[ωB97M-V//r2SCAN+rVV10] hydroxylated m-HfO2(-111) (2.3 terminal OH nm⁻², 2.3 bridging OH nm⁻²), reaction Ru(dmbd)(CO)3 → Ru(dmbd)(CO)2* + CO (neutral ligand's displacement; dmbd = 2,3-dimethylbutadiene), surface cell area 1.31 nm² (remark: not checked against measurements): precursor-state adsorption energy before reaction (negative = bound) = -1.11 eV, overall reaction energy, from separated reactants to separated products = 0.02 eV, overall reaction energy at the best site found, separated reactants to separated products = -0.09 eV, reaction energy excluding product desorption (separated reactants to adsorbed products) = -0.10 eV, energy of desorption of the gaseous product = 0.12 eV
[r2SCAN+rVV10] α-cristobalite SiO2(101) surface with 4.9 single silanol groups/nm², reaction O-H* + B(OiPr)3 → O-B(OiPr)2* + iPrOH (first ligand exchange), 1.63 nm² surface cell (remark: not checked against measurements): energy of adsorption of the unreacted species (exothermic taken as negative) = -1.08 eV, energy of the separated products relative to the separated reactants = -0.56 eV, energy change on going from infinitely separated reactants to surface-bound products, before any desorb = -1.23 eV, volatile by-product desorption energy = 0.67 eV
[r2SCAN+rVV10] (0001) face of beta-Si3N4 carrying 6.0 NH2 and 6.0 NH groups per square nanometer, etch step (*N)2(*NH)Si(OH) + HCl(g) → (*N)2(*NH)SiCl + H2O(g) (HCl replacing OH), 1.50 nm² supercell (remark: not checked against measurements; a proton is already shared or passed in the adsorbed state): adsorption energy of the pre-reaction complex (negative if exothermic) = -1.02 eV
[HSE06-D3(BJ)//r2SCAN+rVV10] clean Ge(001)-2×1, reaction GeH3C4H9(g) → GeH2C4H9* + H* (dissociative adsorption) at neighbouring atoms of two dimers in one row (bare Ge and bare Ge), 2.56 nm² cell (remark: not checked against measurements): precursor-state adsorption energy before reaction (negative = bound) = -0.87 eV
[r2SCAN+rVV10] hydroxylated rutile SnO2(110) with 4.7 on-top OH and 4.7 bridging OH per square nanometre, reaction O-H* + SnMe(NMe2)3 → O-SnMe(NMe2)2* + HNMe2 (first ligand exchange), surface cell area 1.29 nm² (remark: not checked against measurements; sensitive to the slab's thickness): precursor-state adsorption energy before reaction (negative = bound) = -1.08 eV, overall reaction energy, from separated reactants to separated products = -1.15 eV, overall reaction energy at the best site found, separated reactants to separated products = -1.31 eV, reaction energy excluding product desorption (separated reactants to adsorbed products) = -1.81 eV, energy of desorption of the gaseous product = 0.66 eV
[RPBE//r2SCAN+rVV10] InAs(110) clean surface, reaction AsH2C(CH3)3(g) → AsHC(CH3)3* + H* (dissociative adsorption; AsHC(CH3)3 goes to the In atom and H to the As atom) at two bonded surface atoms (bare In and bare As), surface cell area 1.57 nm² (remark: not checked against measurements): precursor-state adsorption energy before reaction (negative = bound) = -0.05 eV, reaction energy relative to the separated reactants = 0.06 eV
[r2SCAN+rVV10] (010)-oriented β-Ga2O3 with a hydroxylated surface, 5.8 terminal and 5.8 bridge-bonded OH per nm², reaction O-H* + GaI3 → O-GaI2* + HI (first ligand exchange), surface cell area 1.37 nm² (remark: not checked against measurements): precursor-state adsorption energy before reaction (negative = bound) = -1.78 eV, overall reaction energy, from separated reactants to separated products = -1.05 eV, reaction energy excluding product desorption (separated reactants to adsorbed products) = -1.10 eV, energy of desorption of the gaseous product = 0.06 eV
[HSE06-D3(BJ)//r2SCAN+rVV10] 2×1-reconstructed silicon (001) surface passivated with hydrogen, reaction GeH3SiH3(g) + H* → SiH3* + GeH4(g) (exchange with a surface group; the molecule's Si atom gives one of its own H atoms to the leaving group, and takes the surface's) at a surface Ge atom next to Si, 2.36 nm² surface cell (remark: not checked against measurements): energy of adsorption of the unreacted species (exothermic taken as negative) = -0.54 eV, energy of the separated products relative to the separated reactants = -0.37 eV, energy change on going from infinitely separated reactants to surface-bound products, before any desorb = -0.59 eV, volatile by-product desorption energy = 0.22 eV
[rev-vdW-DF2//r2SCAN+rVV10] Si(100)-(2×1):H (one H per dimer atom), reaction Si-H* + TaCl5 → Si-Cl* + TaHCl4 (ligand's swap with surface hydrogen), 1.18 nm² surface cell (remark: not checked against measurements): energy of adsorption of the unreacted species (exothermic taken as negative) = -0.77 eV, energy of the separated products relative to the separated reactants = 0.34 eV, energy change on going from infinitely separated reactants to surface-bound products, before any desorb = -0.09 eV, volatile by-product desorption energy = 0.43 eV
[HSE06-D3(BJ)//r2SCAN+rVV10] bare 4H-SiC (11-20) slab, etch step COF2(g) → CO (on 1 C) + 2 F (each on 1 Si) (COF2 breaking its C-F bond), surface unit cell of 1.07 nm² (remark: not checked against measurements): adsorption energy of the unreacted molecule (negative = exothermic) = -0.34 eV, reaction energy from the separated reactants to the product = -4.67 eV
[HSE06-D3(BJ)//r2SCAN+rVV10] otherwise clean InP(110) surface, reaction AsH2C(CH3)3(g) + CH3* → AsHC(CH3)3* + CH4(g) (exchange with a surface group; the molecule's H atom bonds to the surface group's C atom, and the rest of the molecule stays on the surface) at a surface In atom, H adsorbed on a neighbouring P atom, 1.47 nm² slab cell (remark: not checked against measurements): precursor-state adsorption energy before reaction (negative = bound) = -1.32 eV, overall reaction energy, from separated reactants to separated products = -1.28 eV, reaction energy excluding product desorption (separated reactants to adsorbed products) = -1.56 eV, energy of desorption of the gaseous product = 0.28 eV
[RPBE//r2SCAN+rVV10] GaAs(110) clean surface, reaction H2O(g) → OH* + H* (dissociative adsorption; OH goes to the Ga atom and H to the As atom) at two bonded surface atoms (bare Ga and bare As), surface cell area 1.35 nm² (remark: not checked against measurements): precursor-state adsorption energy before reaction (negative = bound) = -0.41 eV, reaction energy relative to the separated reactants = 0.47 eV, E_rxn at the most stable site found (product vs. separated reactants) = 0.00 eV
[rev-vdW-DF2//r2SCAN+rVV10] hydroxylated monoclinic ZrO2(001) surface bearing 7.5 bridging OH per nm², reaction O-H* + Ti(NMe2)4 → O-Ti(NMe2)3* + HNMe2 (first ligand exchange), 1.07 nm² surface cell (remark: not checked against measurements; crowded by its periodic images): energy of adsorption of the unreacted species (exothermic taken as negative) = -1.19 eV
[ωB97M-V//r2SCAN+rVV10] AlSb(110) clean surface, reaction AsH3(g) → AsH2* + H* (dissociative adsorption; AsH2 goes to the Al atom and H to the Sb atom) at two bonded surface atoms (bare Al and bare Sb), surface cell area 1.61 nm² (remark: not checked against measurements): precursor-state adsorption energy before reaction (negative = bound) = -0.82 eV, reaction energy relative to the separated reactants = -0.37 eV, E_rxn at the most stable site found (product vs. separated reactants) = -0.81 eV
[HSE06-D3(BJ)//r2SCAN+rVV10] hydroxylated Al2O3(0001) of the α phase, with 15.3 bridging OH groups per nm², reaction O-AlMeCl* + N2O → O-AlCl(OMe)* + N2 (oxidant's insertion; following O-H* + AlMe2Cl → O-AlMeCl* + CH4; the grafted Al is bonded to one O and two OH of the surface), 1.37 nm² surface cell (remark: not checked against measurements): energy of adsorption of the unreacted species (exothermic taken as negative) = -0.36 eV, energy of the separated products relative to the separated reactants = -3.54 eV, energy change on going from infinitely separated reactants to surface-bound products, before any desorb = -3.73 eV, volatile by-product desorption energy = 0.20 eV
[ωB97M-V//r2SCAN+rVV10] otherwise H-covered GaN(0001), reaction N2H4(g) + Cl* → N2H3* + HCl(g) (exchange with a surface group; the molecule's H atom bonds to the surface group's Cl atom, and the rest of the molecule stays on the surface) at a surface Ga atom, H on three top atoms in four, a neighbouring Ga bears H, 1.05 nm² cell (remark: not checked against measurements): precursor-state adsorption energy before reaction (negative = bound) = -2.53 eV, overall reaction energy, from separated reactants to separated products = -0.20 eV
[HSE06-D3(BJ)//r2SCAN+rVV10] hydroxylated anatase-phase TiO2 (001), terminal OH site density 4.7 per nm², reaction OH* + MeOH → OMe* + H2O (surface group's replacement), surface cell area 1.28 nm² (remark: not checked against measurements): precursor-state adsorption energy before reaction (negative = bound) = -0.81 eV, overall reaction energy, from separated reactants to separated products = -0.20 eV, reaction energy excluding product desorption (separated reactants to adsorbed products) = -0.42 eV, energy of desorption of the gaseous product = 0.22 eV
[r2SCAN+rVV10] H-precovered InN(000-1), reaction SiH4(g) + H* → SiH3* + H2(g) (exchange with a surface group; the molecule's H atom bonds to the surface group's H atom, and the rest of the molecule stays on the surface) at a surface N atom, H-covered to 0.75 monolayer, 1.30 nm² periodic surface cell (remark: not checked against measurements): precursor-state adsorption energy before reaction (negative = bound) = -0.66 eV, overall reaction energy, from separated reactants to separated products = -0.42 eV, reaction energy excluding product desorption (separated reactants to adsorbed products) = -0.51 eV, energy of desorption of the gaseous product = 0.10 eV
[rev-vdW-DF2//r2SCAN+rVV10] hydroxylated hexagonal La2O3(0001) surface with 10.0 OH/nm², reaction O-H* + ZrCl4 → O-ZrCl3* + HCl (first ligand exchange), surface cell area 1.20 nm² (remark: not checked against measurements; a more strongly bound state lies off this path; other bonds change too): precursor-state adsorption energy before reaction (negative = bound) = -3.22 eV
[rev-vdW-DF2//r2SCAN+rVV10] uncovered Nb(110) surface, reaction W(CO)6 → W(CO)5* + CO* (dissociative adsorption), surface cell area 1.23 nm² (remark: not checked against measurements): precursor-state adsorption energy before reaction (negative = bound) = -6.68 eV
[RPBE//r2SCAN+rVV10] Ge(001)-2x1:H, reaction Si3H8(g) + H* → SiH3* + Si2H6(g) (exchange with a surface group; the two bonds swap partners) at a surface Sn atom next to Ge, surface cell area 2.56 nm² (remark: not checked against measurements): precursor-state adsorption energy before reaction (negative = bound) = 0.43 eV, overall reaction energy, from separated reactants to separated products = -0.31 eV, reaction energy excluding product desorption (separated reactants to adsorbed products) = -0.02 eV, energy of desorption of the gaseous product = -0.29 eV
[rev-vdW-DF2//r2SCAN+rVV10] fluorinated C-type (bixbyite) In2O3(111) with 3.4 μ-F per nm², etch step *InF + HF(g) → *InF-F + H (on 1 O) (HF splitting its H-F bond), at a site with one In that starts bonded to O at 2.15, O at 2.16, O at 2.20, O at 2.25, O at 2.27 and F at 2.28 Å, 1.78 nm² cell (remark: not checked against measurements): adsorption energy of the pre-reaction complex (negative if exothermic) = -0.94 eV, reaction energy from separated reactants to product = -0.91 eV